Simulation summary

V_O at a (100) 180° domain wall in tetragonal BaTiO₃, epitaxially strained to SrTiO₃ (a and b fixed), charge state q = +2, defect at fractional coordinates (0, 0.5, 0.5) of the non-polar parent cell, one defect per 65 Å² of wall, planar wall motion by HSE06 on r²SCAN+rVV10 geometries (remark: not checked against measurements; uncorrected for its images' field, which can attract the wall; may not be converged with the cell's length) => domain-wall step barrier through the defect, easier direction 0.354 eV, harder-direction activation barrier for a domain-wall step across the defect 0.390 eV, overall energy barrier for the domain wall to pass the defect, easier direction 0.459 eV, overall activation energy for the domain wall to cross the defect, harder direction 0.460 eV
Sr substituting for Hf paired with an O vacancy at the 180° domain wall on (010) in polar orthorhombic (Pca2₁) Hf₀.₅Zr₀.₅O₂, cations ordered in alternating (001) layers, Pbca-type wall reversing the tetragonal pattern but keeping polar-layer registry, q = 0 complex involving a 3-coordinate O site, at (0, 0, 0) and (0.25, -0.25, 0.25) in the paraelectric parent cell, one per 53 Å² of wall, switching path with O going through the cation plane by LDA on r²SCAN+rVV10 geometries (remark: not checked against measurements) => domain-wall step barrier through the defect, easier direction 0.808 eV, harder-direction activation barrier for a domain-wall step across the defect 0.997 eV, overall energy barrier for the domain wall to pass the defect, easier direction 0.882 eV, overall activation energy for the domain wall to cross the defect, harder direction 0.997 eV, intrinsic domain-wall motion barrier (no defect) for the same wall area 0.766 eV
Zn dopant on the Ga sublattice at the (10-10)-plane 180° domain wall in wurtzite GaN, IDB*-type inversion domain wall (zigzag), defect in the -1 charge state, areal defect density 1/99 Å⁻², flat-wall migration by PBEsol on r²SCAN+rVV10 geometries (remark: not checked against measurements; uncorrected for its images' field, which can attract the wall) => domain-wall step barrier through the defect, easier direction 3.278 eV, harder-direction activation barrier for a domain-wall step across the defect 3.448 eV, overall energy barrier for the domain wall to pass the defect, easier direction 3.423 eV, overall activation energy for the domain wall to cross the defect, harder direction 3.448 eV
Sc-for-Ga and O-for-N co-substitution pair at the (10-10) 180° domain wall of wurtzite-structure GaN, zigzag-type IDB*, q = +1, defect coordinates (0.333, 0.667, 0) and (0.333, 0.667, -0.5) referred to the non-polar parent structure, defect coverage of one per 99 Å² of wall, planar wall displacement by PBEsol on r²SCAN+rVV10 geometries (remark: not checked against measurements; uncorrected for its images' field, which can attract the wall) => domain-wall step barrier through the defect, easier direction 3.133 eV, harder-direction activation barrier for a domain-wall step across the defect 3.209 eV, overall energy barrier for the domain wall to pass the defect, easier direction 3.347 eV, overall activation energy for the domain wall to cross the defect, harder direction 3.595 eV
Sn dopant on the Al sublattice at the (11-20)-plane 180° domain wall in wurtzite AlN, armchair IDB with a defect of charge +1 per 107 Å² of wall, coherent flat-wall migration by PBEsol on r²SCAN+rVV10 geometries (remark: not checked against measurements; uncorrected for its images' field, which can attract the wall) => domain-wall step barrier through the defect, easier direction 1.766 eV, harder-direction activation barrier for a domain-wall step across the defect 1.766 eV, overall energy barrier for the domain wall to pass the defect, easier direction 1.989 eV, overall activation energy for the domain wall to cross the defect, harder direction 1.989 eV
Ba dopant on the Al sublattice at the (10-10)-plane 180° domain wall in wurtzite AlN, IDB*-type inversion domain wall (zigzag), defect in the -1 charge state, areal defect density 1/93 Å⁻², flat-wall migration by PBEsol on r²SCAN+rVV10 geometries (remark: not checked against measurements; uncorrected for its images' field, which can attract the wall) => domain-wall step barrier through the defect, easier direction 3.543 eV, harder-direction activation barrier for a domain-wall step across the defect 3.670 eV, overall energy barrier for the domain wall to pass the defect, easier direction 3.769 eV, overall activation energy for the domain wall to cross the defect, harder direction 3.862 eV
N substituting for O at the 180° domain wall on (010) in ferroelectric orthorhombic (Pca2_1) HfO₂, defect of charge -1 at the 4-coordinated O site (0.25, 0.25, 0.25) in paraelectric parent coordinates, one per 53 Å² of Pbca-like wall, tetragonal pattern inverted, polar layers unshifted, oxygen traversing the cation plane as the wall advances by r²SCAN on r²SCAN+rVV10 geometries (remark: not checked against measurements; uncorrected for its images' field, which can attract the wall) => domain-wall step barrier through the defect, easier direction 0.890 eV, harder-direction activation barrier for a domain-wall step across the defect 0.890 eV, overall energy barrier for the domain wall to pass the defect, easier direction 0.962 eV, overall activation energy for the domain wall to cross the defect, harder direction 0.966 eV
P dopant on the N sublattice at the (10-10)-plane 180° domain wall in wurtzite GaN, IDB*-type inversion domain wall (zigzag), defect in the 0 charge state, areal defect density 1/99 Å⁻², flat-wall migration by PBEsol on r²SCAN+rVV10 geometries (remark: not checked against measurements) => domain-wall step barrier through the defect, easier direction 3.386 eV, harder-direction activation barrier for a domain-wall step across the defect 3.445 eV, overall energy barrier for the domain wall to pass the defect, easier direction 3.555 eV, overall activation energy for the domain wall to cross the defect, harder direction 3.570 eV, intrinsic domain-wall motion barrier (no defect) for the same wall area 3.305 eV
N substituting for O at the 180° domain wall on (100) in ferroelectric orthorhombic (Pca2_1) ZrO₂, tetragonal motif maintained across the boundary, polar layers not offset, defect with charge -1 at (0.25, 0.75, 0.25) in the paraelectric parent cell, O site in 3-fold coordination, 51 Å² of boundary per defect, boundary motion via O ions shifting inside their own cation tetrahedra by LDA on r²SCAN+rVV10 geometries (remark: not checked against measurements; the fixed cell favours places midway through a step; depends on the cell's width; uncorrected for its images' field, which can attract the wall) => domain-wall step barrier through the defect, easier direction 0.066 eV, harder-direction activation barrier for a domain-wall step across the defect 0.218 eV, overall energy barrier for the domain wall to pass the defect, easier direction 0.306 eV, overall activation energy for the domain wall to cross the defect, harder direction 0.326 eV
B in place of Hf at the 180° domain wall on (010) in polar orthorhombic (Pca21) Hf0.5Zr0.5O2, with the tetragonal pattern reversed and the polar layers in register, which is locally Pbca, cations ordered in planes that alternate along c, charge -1, defect at (0, 0, 0) of the non-polar parent's cell, one defect per 53 Å² of wall, wall moving with oxygen crossing the cation plane by LDA on r²SCAN+rVV10 geometries (remark: not checked against measurements; an upper bound; uncorrected for its images' field, which can attract the wall) => domain-wall step barrier through the defect, easier direction 2.045 eV, harder-direction activation barrier for a domain-wall step across the defect 2.081 eV, overall energy barrier for the domain wall to pass the defect, easier direction 2.103 eV, overall activation energy for the domain wall to cross the defect, harder direction 2.107 eV
Ga dopant on the Al sublattice at the (10-10)-plane 180° domain wall in wurtzite AlN, IDB*-type inversion domain wall (zigzag), defect in the 0 charge state, areal defect density 1/93 Å⁻², flat-wall migration by PBEsol on r²SCAN+rVV10 geometries (remark: not checked against measurements) => domain-wall step barrier through the defect, easier direction 2.922 eV, harder-direction activation barrier for a domain-wall step across the defect 2.942 eV, overall energy barrier for the domain wall to pass the defect, easier direction 2.983 eV, overall activation energy for the domain wall to cross the defect, harder direction 2.984 eV, intrinsic domain-wall motion barrier (no defect) for the same wall area 2.868 eV
Sc in place of Hf paired with a vacancy of O at the 180° domain wall on (010) in polar orthorhombic (Pca21) Hf0.5Zr0.5O2, with the tetragonal pattern reversed and the polar layers in register, which is locally Pbca, cations ordered in planes that alternate along c, charge +1, defect at (0, 0, 0) and (0.25, -0.25, 0.25) of the non-polar parent's cell, 3-fold O site, one defect per 53 Å² of wall, wall moving with oxygen crossing the cation plane by r²SCAN on r²SCAN+rVV10 geometries (remark: not checked against measurements; uncorrected for its images' field, which can attract the wall) => domain-wall step barrier through the defect, easier direction 0.947 eV, harder-direction activation barrier for a domain-wall step across the defect 1.024 eV, overall energy barrier for the domain wall to pass the defect, easier direction 1.018 eV, overall activation energy for the domain wall to cross the defect, harder direction 1.024 eV
B-for-Al and O-for-N co-substitution pair at the (10-10) 180° domain wall of wurtzite-structure AlN, zigzag-type IDB*, q = +1, defect coordinates (0.333, 0.667, 0) and (0.333, 0.667, -0.5) referred to the non-polar parent structure, defect coverage of one per 93 Å² of wall, planar wall displacement by HSE06 on r²SCAN+rVV10 geometries (remark: not checked against measurements; uncorrected for its images' field, which can attract the wall) => domain-wall step barrier through the defect, easier direction 2.096 eV, harder-direction activation barrier for a domain-wall step across the defect 2.323 eV, overall energy barrier for the domain wall to pass the defect, easier direction 3.071 eV, overall activation energy for the domain wall to cross the defect, harder direction 3.656 eV
V_O at a (10-10) 180° domain wall in wurtzite ZnO, IDB*-type inversion domain wall (zigzag), defect in the +2 charge state, areal defect density 1/201 Å⁻², flat-wall migration by LDA on r²SCAN+rVV10 geometries (remark: not checked against measurements; uncorrected for its images' field, which can attract the wall) => domain-wall step barrier through the defect, easier direction 2.227 eV, harder-direction activation barrier for a domain-wall step across the defect 2.713 eV, overall energy barrier for the domain wall to pass the defect, easier direction 3.388 eV, overall activation energy for the domain wall to cross the defect, harder direction 3.394 eV
Zr in place of Hf at the 180° domain wall on (010) in polar orthorhombic (Pca21) Hf0.5Zr0.5O2, with the tetragonal pattern kept and the polar layers in register, cations ordered in planes that alternate along c, at -2% biaxial strain across the polar axis, charge 0, defect at (0, 0, 0) of the non-polar parent's cell, one defect per 53 Å² of wall, wall moving with oxygen staying in its cation tetrahedron by r²SCAN+rVV10 (remark: not checked against measurements; corrected for a drift in the clean cell's energy) => domain-wall step barrier through the defect, easier direction 0.116 eV, harder-direction activation barrier for a domain-wall step across the defect 0.167 eV, overall energy barrier for the domain wall to pass the defect, easier direction 0.192 eV, overall activation energy for the domain wall to cross the defect, harder direction 0.202 eV
substitutional Ta atom occupying the Nb site at the (11-20) wall between 180° domains in R3c LiNbO₃, Y wall, q = 0, defect at rhombohedral fractional coordinates (0.5, 0.5, 0.5) of the non-polar parent, wall area per defect 82 Å² by PBEsol on r²SCAN+rVV10 geometries (remark: not checked against measurements) => domain-wall step barrier through the defect, easier direction 0.139 eV, harder-direction activation barrier for a domain-wall step across the defect 0.141 eV, overall energy barrier for the domain wall to pass the defect, easier direction 0.208 eV, overall activation energy for the domain wall to cross the defect, harder direction 0.209 eV, intrinsic domain-wall motion barrier (no defect) for the same wall area 0.172 eV
O in place of N at the 180° domain wall on (11-20) in wurtzite AlN, the armchair inversion boundary, charge +1, one defect per 107 Å² of wall, wall moving held flat by HSE06 on r²SCAN+rVV10 geometries (remark: not checked against measurements; uncorrected for its images' field, which can attract the wall) => domain-wall step barrier through the defect, easier direction 1.946 eV, harder-direction activation barrier for a domain-wall step across the defect 1.946 eV, overall energy barrier for the domain wall to pass the defect, easier direction 2.131 eV, overall activation energy for the domain wall to cross the defect, harder direction 2.131 eV
Sc-for-Al and O-for-N co-substitution pair at the (10-10) 180° domain wall of wurtzite-structure AlN, zigzag-type IDB*, q = +1, defect coordinates (0.333, 0.667, 0) and (0.667, 0.333, 0) referred to the non-polar parent structure, defect coverage of one per 93 Å² of wall, planar wall displacement by LDA on r²SCAN+rVV10 geometries (remark: not checked against measurements; uncorrected for its images' field, which can attract the wall) => domain-wall step barrier through the defect, easier direction 2.391 eV, harder-direction activation barrier for a domain-wall step across the defect 2.394 eV, overall energy barrier for the domain wall to pass the defect, easier direction 3.091 eV, overall activation energy for the domain wall to cross the defect, harder direction 3.146 eV
O vacancy at the 180° domain boundary on the (100) plane in polar Pca2₁ HfO₂, with the tetragonal pattern reversed and the polar layers in register, charge 0, defect at (0.25, 0.25, 0.25) of the non-polar parent's cell, 4-fold O site, one defect per 51 Å² of wall, wall moving with oxygen crossing the cation plane by LDA on r²SCAN+rVV10 geometries (remark: not checked against measurements) => domain-wall step barrier through the defect, easier direction 0.083 eV, harder-direction activation barrier for a domain-wall step across the defect 0.256 eV, overall energy barrier for the domain wall to pass the defect, easier direction 0.256 eV, overall activation energy for the domain wall to cross the defect, harder direction 0.257 eV, intrinsic domain-wall motion barrier (no defect) for the same wall area 0.124 eV
La substituting for Hf paired with an O vacancy at the 180° domain wall on (010) in polar orthorhombic (Pca2₁) HfO₂, tetragonal distortion in antiphase across a Pbca-like boundary, polar layers not offset, net charge +1, pair at nonpolar parent coordinates (0, 0, 0) and (0.25, -0.25, 0.25), O site of coordination number 3, 53 Å² of boundary per pair, boundary motion with O traversing the cation plane by r²SCAN+rVV10 (remark: not checked against measurements; the defect's form is only metastable; uncorrected for its images' field, which can attract the wall) => domain-wall step barrier through the defect, easier direction 0.780 eV, harder-direction activation barrier for a domain-wall step across the defect 0.978 eV, overall energy barrier for the domain wall to pass the defect, easier direction 1.018 eV, overall activation energy for the domain wall to cross the defect, harder direction 1.086 eV
Ge in place of Al at the 180° domain wall on (21-30) in wurtzite AlN, an IDB* with a kink every 2½ cells, whose step moves those kinks, charge +1, one defect per 82 Å² of wall by HSE06 on r²SCAN+rVV10 geometries (remark: not checked against measurements; uncorrected for its images' field, which can attract the wall) => domain-wall step barrier through the defect, easier direction 1.253 eV, harder-direction activation barrier for a domain-wall step across the defect 1.255 eV, overall energy barrier for the domain wall to pass the defect, easier direction 1.331 eV, overall activation energy for the domain wall to cross the defect, harder direction 1.344 eV
Sr in place of Hf at the 180° domain wall on (100) in polar orthorhombic (Pca21) HfO2, with the tetragonal pattern kept and the polar layers in register, charge -2, defect at (0, 0, 0) of the non-polar parent's cell, one defect per 51 Å² of wall, wall moving with oxygen staying in its cation tetrahedron by r²SCAN+rVV10 (remark: not checked against measurements; the fixed cell favours places midway through a step; depends on the cell's width; uncorrected for its images' field, which can attract the wall) => domain-wall step barrier through the defect, easier direction 0.005 eV, harder-direction activation barrier for a domain-wall step across the defect 0.005 eV, overall energy barrier for the domain wall to pass the defect, easier direction 0.491 eV, overall activation energy for the domain wall to cross the defect, harder direction 0.500 eV
Y dopant on the Al sublattice at the (21-30)-plane 180° domain wall in wurtzite AlN, inversion domain boundary (IDB*) stepping via migration of its kinks, kink spacing 2½ cells, +4% biaxial strain normal to the polar axis, q = 0, 83 Å² of wall per defect by r²SCAN+rVV10 (remark: not checked against measurements) => domain-wall step barrier through the defect, easier direction 0.486 eV, harder-direction activation barrier for a domain-wall step across the defect 0.503 eV, overall energy barrier for the domain wall to pass the defect, easier direction 0.852 eV, overall activation energy for the domain wall to cross the defect, harder direction 0.899 eV, intrinsic domain-wall motion barrier (no defect) for the same wall area 0.665 eV
Sc dopant on the Al sublattice at the (21-30)-plane 180° domain wall in wurtzite AlN, IDB* structure, kink-kink separation 2.5 cells, kink-mediated wall motion using the existing kinks, defect charge state q = 0, areal density 1/(123 Å²) on the wall by r²SCAN on r²SCAN+rVV10 geometries (remark: not checked against measurements) => domain-wall step barrier through the defect, easier direction 1.293 eV, harder-direction activation barrier for a domain-wall step across the defect 1.302 eV, overall energy barrier for the domain wall to pass the defect, easier direction 1.619 eV, overall activation energy for the domain wall to cross the defect, harder direction 1.678 eV, intrinsic domain-wall motion barrier (no defect) for the same wall area 1.519 eV